AcTe2S in Cmcm, orthorhombic; r2SCAN+rVV10; ħω_p,b: 0.19 eV; ħω_p,c: 7.79 eV; maximum directional plasma frequency ωp,max: 7.83 eV
AlIr2V3O12 in Imm2; r2SCAN+U; calculated density: 5.91 g/cm^3; signed distance to the hull of all other phases (positive above): 55 meV atom⁻¹